Calculated properties

We ran PBE on Au at the Pt position in C2K2Pt (P-3m1, #164) (25% Au doping, +2% biaxial strain in the (0001) plane) and found that its lattice parameter along the a axis is 5.291 Å, its c is 5.225 Å, its mean distance between the dopant and its 2 nearest neighbours is 1.986 Å and its ΔV_atom/V_atom is 0.154 %.